Calculated properties

Formula	Symmetry	Case	measured	Theory	Remark	Result
Ir	Fm-3m	(430) surface, unreconstructed, vicinal to (110)	Ir (fcc, Fm-3m): work function 5.3 eV (polycrystal)	r2SCAN+rVV10 on rescaled PBEsol geometries	not checked against measurements	vacuum work function 5.0 eV
HF2⁻ attack on a Ge(OH)3-OGe(OH)3 cluster representing GeO2 with Ge–O bond rupture in aqueous medium	-	1 additional explicit water molecule(s), etchant 1 mol/L, associative pathway	-	r2SCAN-D4/SMD//B3LYP-D4	this method missed its lab check; with so few waters the separated reactants lie too high, so the etchant seems too reactive	free energy of the pre-reaction complex with respect to the isolated reactants at 25 °C -13.8 kJ/mol; Gibbs free energy change at 25 °C from the separated reactants to transition state 1 (Ge-F bond-forming step) 3.4 kJ/mol; G_rel of the 1st intermediate (adduct, T = 25 °C, referenced to separated reactants) -6.9 kJ/mol; ΔG(IM2) relative to isolated reactants (adduct, T = 25 °C) -4.3 kJ/mol; free energy of the third transition state (Ge-O bond breaking) with respect to the isolated reactants at 25 °C 7.5 kJ/mol; ΔG(separated reactants → product complex) at 25 °C -34.5 kJ/mol
gaseous RhCp(CO)(thf)	-	name: carbonyl(cyclopentadienyl)(tetrahydrofuran)rhodium	-	ωB97X-D3(BJ)	-	net atomic charge of rhodium in the Hirshfeld scheme 0.17 e; Hirshfeld fragment charge of Cp -0.18 e; net Hirshfeld charge on coordinated CO -0.18 e; summed Hirshfeld atomic charges of the THF ligand 0.19 e
amorphous indium zinc oxide (In:Zn = 2:1 in atomic ratio) with interstitial oxygen	-	averaged across sites	-	HISS	a learned potential made the glass; not checked against measurements; it may sooner change its charge at most sites; a lower hop is often missed	lowest single-hop barrier (charge -2, the spare oxide ion moves on) 0.99 eV; lowest single-hop barrier (charge 0, the O-O bond passes to another pair of O) 1.82 eV
bare ruthenium (0001) substrate	-	band of the antisymmetric Ru-C stretch of C bonded to two C and four Ru (mixed with the antisymmetric Ru-C stretch of CH bonded to two C and two Ru; one mode per cell) at the reacting site after the step RuCp2 → C10H9Ru* + H* (RuCp2 dissociates at a C-H bond of a ring), cell area 1.0 nm²	-	DFT-PBEsol	such values missed their lab check in r2SCAN+rVV10; the product may have lower forms	harmonic vibrational frequency 470 cm-1
monoclinic HfO2	P21/c	S on O's site next to S on O's site, in its lowest form at each charge	-	DD-r2SCAN	not checked against measurements	V_rel (q = -1, EF = VBM) 11.2 Å^3; ΔV_rel (q = -1, EF = EC) 9.9 Å^3
GaP	-	Si_Ga-N_P, charge -1, Cs symmetry, local vibrational mode: the 2nd highest of 8	-	DFT-r2SCAN	-	fractional contribution of the defect's nitrogen atom to the kinetic energy of the mode 0.91; fraction of the mode's kinetic energy on a Ga atom 1.96 Å from the defect's N atom (larger fraction of 2 such atoms) 0.03; squared amplitude of the normalised mass-weighted eigenvector on a Ga atom 1.96 Å from the defect N, smaller of 2 such values 0.03; angle between ⟨110⟩ and the displacement of the defect N atom 0 deg
AlN(0001), with three F for every four top Al atoms	-	O atom (bonded to C) of intact adsorbed CO, coverage 1.00 per nm²	-	r2SCAN ΔSCF on r2SCAN+rVV10 geometries	not checked against measurements; the slab has an unscreened polarization field; a bond of the surface opens	initial-state term of ΔEB(O 1s) relative to O attached to C in CO gas 1.50 eV
A-La2O3	-	Co_La, charge +1, spin 5/2, about C3v symmetry, nucleus: O with 1 Co at 1.84 Å and 3 La at 2.40 Å, 1.84 Å from the atom with the most spin	-	DFT-HSE06	-	¹⁷O principal hyperfine coupling constant (smallest in magnitude) -8.32 MHz; principal component of A(¹⁷O) with the second-largest magnitude -8.32 MHz; oxygen-17 hyperfine interaction tensor eigenvalue farthest from zero -24.1 MHz; core-polarization contribution to the ¹⁷O isotropic hyperfine coupling constant 9.94 MHz
SiO2	-	primary O recoil, α-quartz type, 2-fold Si coordination, 180 atoms per supercell, 0 K, a single 35.7 eV knock-on event about 3° off [10-10], at 28° to the vector to a bonded atom, aimed 0.8 Å wide of the Si atom 1.4 Å downrange	-	r2SCAN molecular dynamics	-	displacement of the primary knock-on atom from its lattice site at 27.77 fs 2.93 Å; displacement of the primary knock-on atom from its lattice site at 41.25 fs 3.33 Å; displacement of the primary knock-on atom from its lattice site at 63.06 fs 3.36 Å; displacement of the primary knock-on atom from its lattice site at 94.01 fs 3.04 Å; displacement of the primary knock-on atom from its lattice site at 140.12 fs 2.63 Å; displacement of the primary knock-on atom from its lattice site at 208.23 fs 2.19 Å
the gas-phase dissociation Zr(OMe)4(OMe2) → Zr(OMe)4 + Me2O	-	-	-	B2GP-PLYP-D3(BJ)//ωB97X-D3(BJ)	not checked against measurements	bond dissociation energy (BDE) at 0 K 0.47 eV
N* on Si/Ti-terminated Ti5Si3(0001)	-	N at its most stable site, 2.1 atoms/nm²	-	rev-vdW-DF2	-	frequency ν of the softest of the three localized N modes with the host held fixed 352 cm-1; second lowest of the three N normal-mode frequencies in a rigid host 359 cm-1; largest of the three nitrogen vibration frequencies in the rigid-lattice approximation 482 cm-1